Task: estimate the r²SCAN result for CuTa2PS2 [P63mc].
Answer: magnetization M 0.00 μB/atom

Task: estimate the r²SCAN result for lanthanum borogermanate [P31].
Answer: magnetization M 0.00 μB/atom

Task: estimate the r2SCAN+rVV10 result for EuPb2Sb2 [P-3m1] (remark: the magnetic order is undecided).
Answer: magnetization M 1.40 μB/atom

Q: What does r2SCAN+rVV10 give for Ca3PF3 [Pm-3m]?
A: The magnetization M is 0.00 μB/atom.

Q: What does r2SCAN+rVV10 give for TlBiF8 [P21]?
A: The magnetization M is 0.00 μB/atom.

Task: estimate the r2SCAN+rVV10 result for silver iodide [P63/mmc].
Answer: magnetization M 0.00 μB/atom

Q: What does r2SCAN+rVV10 give for TlSbO3 [P-31m]?
A: The magnetization M is 0.00 μB/atom.

Q: What does r2SCAN+D4 give for lutetium oxychloride [P4/nmm]?
A: The magnetization M is 0.00 μB/atom.

Task: estimate the r²SCAN result for Ca3Ni8Ag [R-3m] (remark: the magnetic order is undecided).
Answer: magnetization M 0.25 μB/atom

Task: estimate the r2SCAN+rVV10 result for CsRu2P2 [I4/mmm].
Answer: magnetization M 0.00 μB/atom

Task: estimate the r²SCAN result for Sr2CoO4 [I4/mmm].
Answer: magnetization M 0.29 μB/atom

Task: estimate the r²SCAN result for ordered NiSb0.5AsP0.5 [Pm].
Answer: magnetization M 0.00 μB/atom